First-principles data

transition-state theory on rev-vdW-DF2//r2SCAN+rVV10 run on amorphous SiO2 with 4.1 OH per 100 Å² of surface, bis(ethylcyclopentadienyl)ruthenium adsorbed on a full inhibitor layer of trimethoxy(phenyl)silane (bound by SiPh(OMe)3 + H* → SiC8H11O2* + CH4O; 2.1 per nm²), less one molecule per cell,, 1.45 nm² cell, gas at 10 Pa (remark: not checked against measurements; one patch of a glass that a learned potential made; the reference layer relaxed to a lower form; the slab has a lower form; with estimated vibrations) finished: base-10 logarithm of the equilibrium fractional coverage of the intact adsorbate at 250 °C, without reactions = -6.9